Formula & Space group & Case & Method & Theoretical min. direct gap [eV] \\
\hline
InGaAlSb3 & Cm & +3% uniaxial strain along [001] & GW (G₀W₀@r2SCAN) & 0.977 \\
C4H8N2O3 & P21 & - & DSH & 8.814 \\